N₄NbSc₃ (P6₃/mmc) was studied in DFT-r2SCAN, where its density ρ equals 5.24 g/cm3, its decomposition energy (negative if stable) equals 144 meV atom⁻¹, its cohesion energy equals 6.59 eV/atom and its N(EF) equals 0.13 per eV per atom. BaK₂O₃Sr (P2₁/m) (non-spin-polarized) was studied in DFT-r2SCAN, where its density ρ equals 3.31 g/cm3 and its cohesion energy equals 3.99 eV/atom. CoSb₂TiZn (I4/mmm) was studied in r²SCAN+rVV10, where its density ρ equals 6.97 g/cm3, its decomposition energy (negative if stable) equals 260 meV atom⁻¹, its cohesion energy equals 3.60 eV/atom and its N(EF) equals 0.39 per eV per atom. Within r²SCAN+U, Cr₂NiO₆Zr (P-1) is found to have a density ρ of 5.68 g/cm3 and a decomposition energy (negative if stable) of 60 meV atom⁻¹. O₆SiV₃ (I4₁/amd) was studied in r²SCAN+U, where its density ρ equals 4.38 g/cm3 and its decomposition energy (negative if stable) equals 110 meV atom⁻¹. Within r²SCAN+rVV10, MoMn3AlAs4 (Cmc21) is found to have a density ρ of 6.06 g/cm3, a decomposition energy (negative if stable) of 80 meV atom⁻¹, a cohesion energy of 3.97 eV/atom and a N(EF) of 0.38 per eV per atom. Ge₂HfN₅Y (P-42m) was studied in DFT-r2SCAN, where its density ρ equals 7.04 g/cm3, its decomposition energy (negative if stable) equals 194 meV atom⁻¹, its cohesion energy equals 5.51 eV/atom and its N(EF) equals 0.08 per eV per atom. Within r²SCAN+rVV10, As₅GaSn₃ (C222) is found to have a density ρ of 5.59 g/cm3 and a cohesion energy of 3.32 eV/atom. Within DFT-r2SCAN, B₅Mn₂ (P6₃/mmc) is found to have a density ρ of 5.24 g/cm3, a decomposition energy (negative if stable) of 95 meV atom⁻¹, a cohesion energy of 5.55 eV/atom and a N(EF) of 0.19 per eV per atom. Within r²SCAN+U, CoGaNbO₆ (P312) is found to have a density ρ of 5.93 g/cm3 and a decomposition energy (negative if stable) of 120 meV atom⁻¹. Within DFT-r2SCAN, La3TiP5 (P63/mcm) is found to have a density ρ of 5.31 g/cm3, a decomposition energy (negative if stable) of 89 meV atom⁻¹, a cohesion energy of 5.15 eV/atom and a N(EF) of 0.24 per eV per atom. Within DFT-r2SCAN, Fe4Ru3Ga (R-3m) is found to have a density ρ of 9.56 g/cm3, a cohesion energy of 5.11 eV/atom and a N(EF) of 0.749 per eV per atom. Within r²SCAN+rVV10, chalcopyrite ZnSnN2 (I-42d) is found to have a density ρ of 6.59 g/cm3 and a cohesion energy of 3.83 eV/atom. Within DFT-r2SCAN, GaHfN (I4/mmm) is found to have a density ρ of 8.59 g/cm3, a decomposition energy (negative if stable) of 256 meV atom⁻¹, a cohesion energy of 5.69 eV/atom and a N(EF) of 0.36 per eV per atom. MnAu6Zn (P6/mmm) was studied in DFT-r2SCAN, where its density ρ equals 15.15 g/cm3, its decomposition energy (negative if stable) equals 147 meV atom⁻¹, its cohesion energy equals 3.20 eV/atom and its N(EF) equals 0.33 per eV per atom. Ni2Al6O11 (P-3) was studied in r²SCAN+U, where its density ρ equals 4.58 g/cm3 and its decomposition energy (negative if stable) equals 50 meV atom⁻¹. Fe₂GaO₆V (Pna2₁) was studied in r²SCAN+U, where its density ρ equals 5.15 g/cm3 and its decomposition energy (negative if stable) equals 7 meV atom⁻¹. Within r²SCAN+rVV10, Co2NbTe6 (R3m) is found to have a density ρ of 7.25 g/cm3, a decomposition energy (negative if stable) of 87 meV atom⁻¹, a cohesion energy of 3.75 eV/atom and a N(EF) of 0.54 per eV per atom. Within r²SCAN+rVV10, BiSc₃Te₆ (P2/m) is found to have a density ρ of 5.88 g/cm3, a decomposition energy (negative if stable) of 23 meV atom⁻¹ and a cohesion energy of 4.15 eV/atom. AlN₃Sc₂ (Pmn2₁) was studied in DFT-r2SCAN, where its density ρ equals 3.98 g/cm3, its decomposition energy (negative if stable) equals 56 meV atom⁻¹ and its cohesion energy equals 6.28 eV/atom. Fe₂MoO₆ (I4₁md) was studied in r²SCAN+U, where its density ρ equals 5.21 g/cm3 and its decomposition energy (negative if stable) equals 67 meV atom⁻¹. Within DFT-PBEsol, IrBe3 (Pmmn) is found to have a density ρ of 9.67 g/cm3, a decomposition energy (negative if stable) of 21 meV atom⁻¹ and a N(EF) of 0.26 per eV per atom. Within DFT-r2SCAN, Lu₂MoO₅ (P4₂/m) is found to have a density ρ of 8.59 g/cm3, a decomposition energy (negative if stable) of 54 meV atom⁻¹ and a cohesion energy of 6.74 eV/atom. Within r²SCAN+rVV10, AsCo₃P (R3m) is found to have a density ρ of 7.84 g/cm3, a decomposition energy (negative if stable) of 35 meV atom⁻¹, a cohesion energy of 4.65 eV/atom and a N(EF) of 0.48 per eV per atom. Within r²SCAN+U, BNiO₄Sr (Pnma) is found to have a density ρ of 4.66 g/cm3 and a decomposition energy (negative if stable) of 19 meV atom⁻¹. AsScSe₂V (P2/m) was studied in r²SCAN+rVV10, where its density ρ equals 5.23 g/cm3, its decomposition energy (negative if stable) equals 60 meV atom⁻¹, its cohesion energy equals 4.81 eV/atom and its N(EF) equals 0.24 per eV per atom. Within DFT-r2SCAN, CuO₃Zn₂ (Pm) is found to have a density ρ of 5.92 g/cm3, a decomposition energy (negative if stable) of 94 meV atom⁻¹ and a cohesion energy of 3.81 eV/atom. Within r²SCAN+rVV10, B₃CaLaN₆Th (P-1) is found to have a density ρ of 6.04 g/cm3, a decomposition energy (negative if stable) of 11 meV atom⁻¹ and a cohesion energy of 6.63 eV/atom. Ag₅BiS₃Se (P2₁) was studied in r²SCAN+rVV10, where its density ρ equals 7.31 g/cm3, its decomposition energy (negative if stable) equals 37 meV atom⁻¹ and its cohesion energy equals 3.20 eV/atom. PdScTe3 (C2/m) was studied in r²SCAN+rVV10, where its density ρ equals 6.41 g/cm3, its decomposition energy (negative if stable) equals 202 meV atom⁻¹, its cohesion energy equals 3.93 eV/atom and its N(EF) equals 0.09 per eV per atom. CCaFSc (R-3m) was studied in DFT-r2SCAN, where its density ρ equals 2.80 g/cm3, its cohesion energy equals 5.24 eV/atom and its N(EF) equals 0.105 per eV per atom. NiSbSi₂ (P3m1) was studied in r²SCAN+rVV10, where its density ρ equals 5.16 g/cm3, its decomposition energy (negative if stable) equals 125 meV atom⁻¹, its cohesion energy equals 4.48 eV/atom and its N(EF) equals 0.27 per eV per atom.